| Compound | Case | Theory | Smallest eigenvalue of the on-site force-constant matrix of As [eV/Å²] | Middle eigenvalue of the on-site force-constant matrix of As [eV/Å²] | on-site spring constant k_max of arsenic in the direction of greatest stiffness [eV/Å²] |
|---|---|---|---|---|---|
| monoclinic HfO2 | arsenic substitutional on hafnium (As_Hf), charge state +1 | DFT-r2SCAN | 23.6 | 28.9 | 32.5 |